Simulation summary

1. BAs (F-43m), Au_B at the As core of the 30° Shockley partial dislocation, Burgers vector 1/6⟨112⟩, line along ⟨110⟩, glide plane (111), core structure: glide set, with its core atoms paired along the line, one defect per 13.5 Å of line: r2SCAN nearest-neighbor distance of Au in bulk, q = -1 2.35 Å, Löwdin charge of Au in the bulk, charge state -1 0.70 e, Hirshfeld μ(Au), bulk site, charge state -1 0.22 μ_B